Computed values

Task: estimate the r²SCAN+rVV10 result for SrAuSb (space group P-6m2, No. 187).
Answer: mean Bader atomic volume of strontium 20.1 Å^3, mean Bader atomic volume of gold 31.1 Å^3 and mean Bader atomic volume of antimony 33.2 Å^3